DFT results

We ran r2SCAN+rVV10 on CaUO3 (Pnma) and found that its maximum atomic magnetic moment μ_max is 1.64 μ_B, its spontaneous magnetization is 0.32 T and its lowest energy among non-FM spin configurations, referenced to FM is 3 meV per magnetic atom.